Within DFT (r2SCAN), Na₂CeCu₂S₄ (space group C2/m) is found to have a r2SCAN gap without the coupling of 0.37 eV.